First-principles data

Compound  Space group  Method  Formation energy per atom [eV atom⁻¹]
LaRhPdSi<sub>2</sub>  I-4m2, no. 119  r2SCAN  -0.99
GeAs  C2/m, no. 12  r2SCAN  -0.06